Compound	System	Method	Remark	Electron potential energy in vacuum outside the positive polar surface minus that outside the negative one [eV]	Change in ionization potential relative to the bare film (from the bulk VBM, averaged over both surfaces) [eV]
freestanding Hf$_{0.5}$Zr$_{0.5}$O$_{2}$ membrane with (111) faces and 5 cation layers, derived from the polar oIII polymorph (Pca2_1)	polar axis: c, cation order: alternating Hf/Zr planes, added O (as peroxide): 1 per face per 45 Å² cell	r²SCAN+rVV10	not checked against measurements; it may have no barrier to the lower form; only metastable	-1.89	0.14